First-principles data

| Formula | Space group | System | Method | Ionization potential [eV] |
|---|---|---|---|---|
| triclinic C4H14Br4N2Pb(001) surface | P-1 | a half-occupied layer of Pb termination above 2 Br, 2 H, 2 H and 2 N, from the bulk band edges | HSE06 | 5.43 |